Calculated properties

Cs2LaRuO6 in No. 225 / SCAN / electronic DOS in a window of about ±0.2 eV centered on the Fermi energy: 0.592 states/eV per atom
AuCu3 in No. 139, +4.5% uniaxial strain along [001] / DFT (r2SCAN) / average transverse strain: -1.711 %
Mo2Re2S3Te5 in P3m1, at 0.5 GPa / rVV10 / electronic DOS in a window of about ±0.4 eV centered on the Fermi energy: 0.496 states/eV per atom / spin polarisation near the Fermi level: 4.03 % / largest local magnetic moment (spin contribution): 0.208 μB
LaFe2Sn in No. 194, on the lattice of LaFe2Ge / hybrid DFT (HSE06) / calculated E_g: 0.00 eV
InGa7Se7S in No. 156 / PBEsol+D3 / effective mass of electrons: 0.12 m0
IrAlO4 in No. 47, Pmmm order with 0% unlike pairs / DFT-PBEsol / electronic DOS in a window of about ±0.4 eV centered on the Fermi energy: 0.434 states/eV per atom / spin polarisation near the Fermi level: 1.64 % / largest local magnetic moment (spin contribution): 0.136 μB / relative energy vs. I41md ordering: 119.3 meV atom⁻¹
HfZrI4Cl2 in No. 5, -1% biaxial strain in the (001) plane / rev-vdW-DF2 / energy difference ΔE with respect to the unstrained lattice: 0.698 meV atom⁻¹ / mean in-plane stress (negative in compression): -0.254 GPa
NbMo2SiC4 in No. 156, P3m1 order with 40% unlike pairs / DFT (r2SCAN) / volume per atom: 12.5 Å³ per atom